First-principles data

We ran rev-vdW-DF2 on Ga2OTeI2 (Pmm2) (same cell size and shape as Cr2OTeI2) and found that its density of states within about 0.2 eV of the Fermi energy is 0.337 states/eV per atom. When Al2Ga2N3Sb (Pm) (same cell size and shape as Ga2Al2N3As) is calculated with DFT-PBEsol, the density of states within about 0.2 eV of the Fermi energy is 0.131 states/eV per atom. When MoZrN2 (P-6m2) is calculated with DFT (r2SCAN), the density of states within about 0.2 eV of the Fermi energy is 0.401 states/eV per atom and the avg. Fermi velocity vF is 4.433 10⁵ m/s. When In6AgNi3 (P3m1) ((11-20) plane strained biaxially by -3.6%, remaining dimensions unchanged) is calculated with DFT-PBE, the density of states within about 0.2 eV of the Fermi energy is 0.246 states/eV per atom.